{"formula": "bare Mo(110) surface", "case": "surface Mo atom (bonded to 10 Mo, and to Hf of the adsorbate; 0.1 Å below the adsorbate-free surface's top heavy atom) beside intact adsorbed HfF4, adsorbate coverage of 0.89 per nm²", "xc": "r²SCAN+rVV10", "smallest bonded Mo–Mo distance [angstrom]": 2.61, "longest Mo-Mo bond distance [angstrom]": 3.26, "r(Mo_surf–Hf_ads) [angstrom]": 2.80}